| formula | system | theory | remark | C_Q (e²qQ/h) of ¹⁷O [MHz] | EFG tensor asymmetry |
|---|---|---|---|---|---|
| a-InGaZnO₄ (cooling rate 3 K/ps) | O atom (bonded to 3 In and 1 Zn; 3.33 Å from the defect) at an O vacancy (charge +2; the missing O was bonded to 2 In and 1 Zn; nearest metals In at 2.2 Å, Zn at 2.5 Å, Ga at 2.9 Å, In at 3.4 Å and Zn at 3.5 Å) | r²SCAN | such values missed their lab check; a learned potential made the glass | -3.03 | 0.31 |